{"formula": "aqueous cleavage of the Si-Ge bond of Si(OH)-Ge at a corner of a ten-atom cage cut from silicon and capped with H, as on a (111) face, with Si elsewhere (a cluster model of SiGe) by HF2⁻", "case": "3 added explicit waters, c(etchant) = 1 mol/L, along the associative path", "xc": "LC-ωPBE-D3(BJ)/SMD//B3LYP-D4", "remark": "this method missed its lab check; the change with temperature is unreliable; rough, as its top isn't a saddle; ωB97M-V's barriers for Ge and SiGe are far above those from measured etch rates", "log10 of the per-bond transition state theory rate in s⁻¹ at 80 °C in 1 M etchant": -1.4}
{"formula": "α-cristobalite SiO2(101) with a surface OCH3 density of 4.9 nm⁻²", "case": "etch step (*O)3Si(OCH3) + HF(g) + H2O(g) → (*O)3SiF + CH3OH(g) + H2O(g) (HF replacing OCH3, with H2O as the proton's relay), 1.63 nm² surface cell", "xc": "HSE06-D3(BJ)//r²SCAN+rVV10 with a CCSD(T) cluster correction", "remark": "r2SCAN+rVV10 missed its lab check on barriers", "E_act (adsorbed reactants → TS) [eV]": 1.12, "TS energy relative to isolated reactants [eV]": 0.12, "reverse barrier from the adsorbed products [eV]": 0.35, "overall energy barrier (largest increase from any state to a subsequent one, including desorption) [eV]": 1.12}